| Crystal | Symmetry | Functional | Result |
|---|---|---|---|
| ilmenite-type CoTiO3 | - | r²SCAN+U | average Co Bader charge 1.44 e; average Ti Bader charge 2.35 e; average O Bader charge -1.26 e |
| Ag5 Al4 | #12 | DFT (r2SCAN) | DOS at the Fermi level 0.26 per eV per atom |
| Ag1 Ca5 O6 | #12 | DFT (r2SCAN) | average Bader volume of Ag 16.8 Å^3; average Bader volume of Ca 11.5 Å^3; average Bader volume of O 14.9 Å^3 |
| Ca1 Mn1 Si1 | #129 | r²SCAN+rVV10 | net magnetization 0.00 μ_B/atom |
| Ge1 Mn2 N1 Y1 | #63 | DFT (r2SCAN) | number of electrons in occupied 4d states per Y atom 1.8; mean energy of the filled yttrium 4d states measured from the Fermi level -3.32 eV; number of electrons in occupied 3d states per Mn atom 5.6; mean energy of the filled manganese 3d states measured from the Fermi level -3.02 eV; number of electrons in occupied 4s states per Ge atom 1.4; mean energy of the filled germanium 4s states measured from the Fermi level -9.65 eV |
| Co3 Y1 Zr2 | #123 | DFT (r2SCAN) | unscreened Drude ħω_p 3.96 eV; lowest principal unscreened plasma frequency 3.01 eV; lowest plasmon energy ħω_pl 13.72 eV; absorptance averaged over the solar spectrum in the opaque limit 49 %; luminous transmittance of a 10 nm thick film 23 %; energy width ΔE of the hyperbolic window 0.00 eV |
| Al3 Hf12 In1 | #123 | DFT (r2SCAN) | DOS at the Fermi level 0.76 per eV per atom |
| Bi8 S3 | #166 | r²SCAN+rVV10 | absorptance averaged over the solar spectrum in the opaque limit 47 %; luminous transmittance of a 10 nm thick film 15 %; energy width ΔE of the hyperbolic window 0.00 eV; average interband ε₂ between 800 and 2500 nm 24 |